Computed values

formula	space group	theory	remark	enthalpy of formation [eV per atom]
CaAlAsO	P63mc	r2SCAN	-	-2.09
ordered In0.5Ga0.5Y2Sb3	#8	AM05	doubtful: it includes the strain energy of another functional's geometry	-0.48
CaMgTe2	#63	PBEsol	-	-1.16
VMoN2	#164	r2SCAN	doubtful: two programs disagree under PBEsol	-0.88
BaSrBiI	R3m	LDA	-	-1.46
ordered Cd0.2Hg0.8S0.2Te0.8	#44	optB86b-vdW	doubtful: it includes the strain energy of another functional's geometry	-0.15
LaYSiSe	#160	HSE06	doubtful: it includes the strain energy of another functional's geometry	-1.50
Mg4LaZn3	P4/mmm	r2SCAN+SOC	-	-0.15
LaNbS4	#88	r2SCAN	-	-1.60
Y2AuAg	Fm-3m	HSE06	-	-0.63
TiTaCu2	#10	PBEsol	-	0.18
Ti3W3Au2	#155	WC	doubtful: it includes the strain energy of another functional's geometry	-0.10
Na3CuCl4	#121	AM05	doubtful: it includes the strain energy of another functional's geometry	-1.34
TiPdNiSn	F-43m	r2SCAN+rVV10	-	-0.51
SrNiCuZn	#160	r2SCAN	-	-0.17
TaW2Mo2C5	#156	OFR2	-	-0.27
Cs2Ag2HfS4	#21	MACE-MPA-0 (machine-learned potential)	-	-1.07
Mg4O3F2	#12	PBEsol	-	-2.95
ZrMn4Cu	F-43m	LDA	doubtful: it includes the strain energy of another functional's geometry	0.01
MgCuO2	#123	RPA@r2SCAN	-	-1.53
InGa3Al4P8	R3m	PET-OMat-S (machine-learned potential)	-	-0.49
ordered Zn0.5Cd0.5Sb2	#7	PBEsol+D3(BJ)	doubtful: it includes the strain energy of another functional's geometry	0.16
CoCu5	#65	PET-OMat-S (machine-learned potential)	-	0.11
HfV2PtS8	#12	r2SCAN	-	-1.01
WRh2	Cmcm	r2SCAN+rVV10	-	-0.25
Ni3In2Ge	#191	SCAN+rVV10	-	-0.20
ordered In0.5Ga0.5As0.75P0.25	#5	r2SCAN+D3(BJ)	-	-0.41
ordered Be2Si0.5Ge0.5	#166	r2SCAN	-	0.24
ordered In0.2Ga0.8N	#160	LDA	doubtful: it includes the strain energy of another functional's geometry	-0.61
ScZrV2P2	#107	PET-OMAD-S (machine-learned potential)	-	-1.17
half-Heusler ZrCoAs	-	PET-OMat-S (machine-learned potential)	-	-0.88
Na2ZnSiSe2S2	C2	r2SCAN	-	-1.05